compound  space group  theory  result
Ba3Np2N6  I4/mmm, #139  DFT (r2SCAN)  Fermi-level density of states g(EF) in the presence of SOC 0.37 per eV per atom
YInTe2  R3m, #160  r²SCAN+rVV10  Fermi-level density of states g(EF) in the presence of SOC 0.005 per eV per atom
Ba6IrPd2Au  R3, #146  DFT (r2SCAN)  Fermi-level density of states g(EF) in the presence of SOC 0.59 per eV per atom
V4SiTe4  Pbam  r²SCAN+rVV10  Fermi-level density of states g(EF) in the presence of SOC 0.30 per eV per atom
ScNiCuSn  F-43m, #216  DFT (r2SCAN)  Fermi-level density of states g(EF) in the presence of SOC 0.38 per eV per atom
Ca4AuBi  P2_1/m, #11  DFT (r2SCAN)  Fermi-level density of states g(EF) in the presence of SOC 0.33 per eV per atom
Y2RhIr4B4  Fmmm, #69  DFT (r2SCAN)  Fermi-level density of states g(EF) in the presence of SOC 0.31 per eV per atom; E_coh with spin-orbit coupling 6.60 eV/atom
RaSrPdO2F2  I4mm  DFT (r2SCAN)  Fermi-level density of states g(EF) in the presence of SOC 0.20 per eV per atom
Mg2Pd5Sn  Pbam, #55  DFT (r2SCAN)  Fermi-level density of states g(EF) in the presence of SOC 0.20 per eV per atom
MgSn4  P2_1/c, #14  DFT (r2SCAN)  Fermi-level density of states g(EF) in the presence of SOC 0.36 per eV per atom
La2Am  R-3m, #166  DFT (r2SCAN)  Fermi-level density of states g(EF) in the presence of SOC 1.12 per eV per atom
Rh2CrSn  I4/mmm, #139  DFT (r2SCAN)  Fermi-level density of states g(EF) in the presence of SOC 0.53 per eV per atom
Sr2CaPt  Pnma, #62  DFT (r2SCAN)  Fermi-level density of states g(EF) in the presence of SOC 0.61 per eV per atom
Ta2VRu  Fm-3m, #225  DFT (r2SCAN)  Fermi-level density of states g(EF) in the presence of SOC 0.52 per eV per atom; E_coh with spin-orbit coupling 6.77 eV/atom
Zr6MnTe2  P-62m, #189  DFT (r2SCAN)  Fermi-level density of states g(EF) in the presence of SOC 0.59 per eV per atom
CaZrPt  P4/nmm, #129  DFT (r2SCAN)  Fermi-level density of states g(EF) in the presence of SOC 0.82 per eV per atom; E_coh with spin-orbit coupling 5.09 eV/atom
Ti4SnSbN2  P-6m2  DFT (r2SCAN)  Fermi-level density of states g(EF) in the presence of SOC 0.63 per eV per atom
Na3U2TiS6  C2/m, #12  DFT (r2SCAN)  Fermi-level density of states g(EF) in the presence of SOC 0.30 per eV per atom
Y3Ir2AuIn3  P-62m, #189  DFT (r2SCAN)  Fermi-level density of states g(EF) in the presence of SOC 0.76 per eV per atom
LaYPt4Sn2  P-6m2  DFT (r2SCAN)  Fermi-level density of states g(EF) in the presence of SOC 0.49 per eV per atom
PaPd6In  P4/mmm, #123  DFT (r2SCAN)  Fermi-level density of states g(EF) in the presence of SOC 0.15 per eV per atom
Y2Ir3Sn5  Cmc2_1, #36  DFT (r2SCAN)  Fermi-level density of states g(EF) in the presence of SOC 0.40 per eV per atom
NbRh4Pt2  P1, #1  DFT (r2SCAN)  Fermi-level density of states g(EF) in the presence of SOC 1.13 per eV per atom; E_coh with spin-orbit coupling 5.71 eV/atom
TaNi2Pt  Cmcm, #63  DFT (r2SCAN)  Fermi-level density of states g(EF) in the presence of SOC 0.49 per eV per atom; E_coh with spin-orbit coupling 5.96 eV/atom